Compound	Space group	Case	Theory	Result
Sc2MnTiO6	R3	-	HISS	computed widest band gap in the vicinity of the Fermi level 4.203 eV; computed energy gap between occupied and unoccupied states 4.203 eV; maximum site-projected spin moment 4.335 Bohr magnetons
MgZnSiO4	C2/m	Va_Si^{0}, supercell of 28 atoms	HSE06	computed widest band gap in the vicinity of the Fermi level 2.498 eV; computed energy gap between occupied and unoccupied states 1.190 eV; total spin moment per cell 4 Bohr magnetons; maximum site-projected spin moment 0.861 Bohr magnetons